intermetallic RuPt₃ in Pm3̄m, no. 221 by HSE06 hybrid DFT → density of states within about 0.2 eV of the Fermi energy 0.972 states/eV per atom, mean carrier speed at the Fermi energy 4.478 10⁵ m/s
molybdenum germanide (MoGe) in Cmcm, no. 63 by mBEEF → density of states within about 0.2 eV of the Fermi energy 0.524 states/eV per atom, mean carrier speed at the Fermi energy 3.623 10⁵ m/s
ScSbSe in P4/nmm, no. 129, under uniaxial strain of +4.5% in the [001] direction by GGA-PBEsol → density of states within about 0.2 eV of the Fermi energy 0.407 states/eV per atom, σ_uniaxial (tensile > 0) 4.080 GPa
L12 Ni3Sn in Pm-3m, -0.8% uniaxial strain along [001] by SCAN+rVV10 → density of states within about 0.2 eV of the Fermi energy 0.650 states/eV per atom, mean carrier speed at the Fermi energy 1.523 10⁵ m/s, strain energy 0.334 meV atom⁻¹, σ_uniaxial (tensile > 0) -1.196 GPa
AuPd in I41/amd by GGA-PBEsol (remark: doubtful: the average over energy may be far from the value at the Fermi level itself, and can even change the other way) → density of states within about 0.2 eV of the Fermi energy 0.782 states/eV per atom
TaVW2 in Imm2 by optB86b-vdW → density of states within about 0.2 eV of the Fermi energy 0.790 states/eV per atom, mean carrier speed at the Fermi energy 4.920 10⁵ m/s
titanium copper indium carbide (Ti₄CuInC₂) in P6̄m2, no. 187 by HSE03 → density of states within about 0.2 eV of the Fermi energy 0.612 states/eV per atom
hexagonal Cr₂N by GGA-PBEsol → density of states within about 0.2 eV of the Fermi energy 1.009 states/eV per atom
copper arsenide (Cu₄As) in I4/m, no. 87 by GGA-PBEsol → density of states within about 0.2 eV of the Fermi energy 0.298 states/eV per atom, Hill-averaged shear modulus G_H 38.57 GPa, Hill Young's modulus E_H 106.2 GPa, elastic constant C11 190.6 GPa, elastic constant C12 119.1 GPa, elastic constant C13 123.3 GPa
strontium iron cobalt silicide (SrFeCoSi₂) in I4̄m2, no. 119, (001) biaxial strain, ε_∥ = +2.25%, ε_⊥ = 0 by HISS → density of states within about 0.2 eV of the Fermi energy 0.259 states/eV per atom, strain energy 15.63 meV atom⁻¹, half-trace of the in-plane stress tensor (compression negative) 6.393 GPa
SnSTe in P63mc by HSE06 hybrid DFT → density of states within about 0.2 eV of the Fermi energy 0.183 states/eV per atom
SrZn₂GeSi in I4mm, no. 107 by rev-vdW-DF2 → density of states within about 0.2 eV of the Fermi energy 0.209 states/eV per atom
intermetallic ScRhNiZn in F4̄3m, no. 216 by WC (remark: doubtful: the average over energy may be far from the value at the Fermi level itself, and can even change the other way) → density of states within about 0.2 eV of the Fermi energy 0.545 states/eV per atom
hexagonal WC in P6̄m2, no. 187 by AM05 → density of states within about 0.2 eV of the Fermi energy 0.147 states/eV per atom
calcium copper magnesium silicide (CaCuMgSi₂) in I4̄m2, no. 119, at the lattice parameters of CaAgMgSi₂ by GGA-PBEsol → density of states within about 0.2 eV of the Fermi energy 0.209 states/eV per atom
1T-VSe₂, (0001) biaxial strain, ε_∥ = +1.6%, ε_⊥ = 0 by r²SCAN+D3(BJ) → density of states within about 0.2 eV of the Fermi energy 0.548 states/eV per atom, mean carrier speed at the Fermi energy 1.769 10⁵ m/s, spin polarisation of the electronic states near the Fermi level 83.67 %, maximum local spin moment 1.335 μ_B, strain energy 4.985 meV atom⁻¹, half-trace of the in-plane stress tensor (compression negative) 2.327 GPa